| crystal | case | functional | remark | Zr 3d binding energy shift with respect to the pristine bulk [eV] | initial-state term of ΔE_B(Zr 3d) (defective minus perfect crystal) [eV] | final-state relaxation contribution to the Zr 3d BE shift from the perfect-lattice value [eV] |
|---|---|---|---|---|---|---|
| monoclinic zirconium dioxide | F_O–Va_Zr complex, charge -3, on the O site with 3 Zr at 2.05 to 2.16 Å, atom: Zr with 6 O at 2.06 to 2.25 Å and 1 F at 2.18 Å, 2.2 Å from the defect | r2SCAN ΔSCF | such values missed their lab check, which had only other elements | -0.34 | -0.36 | 0.02 |